| Crystal | Symmetry | Method | Yb 5d orbital occupancy per atom | Occupied Yb 5d band center relative to the Fermi level [eV] | Yb 4f orbital occupancy per atom | Occupied Yb 4f band center relative to the Fermi level [eV] | Pb 6s orbital occupancy per atom | Occupied Pb 6s band center relative to the Fermi level [eV] |
|---|---|---|---|---|---|---|---|---|
| hexagonal Yb5Pb3 | #193 | DFT-r2SCAN | 1.6 | -2.59 | 13.8 | -0.36 | 1.3 | -8.45 |